Computed values

atomic H adsorbed on Rh(111) precovered with 2.0 CH2CHCH2 per nm², 1.01 nm² cell
functional: rev-vdW-DF2
d_min(H–Rh), adsorbate H to surface Rh: 1.83 angstrom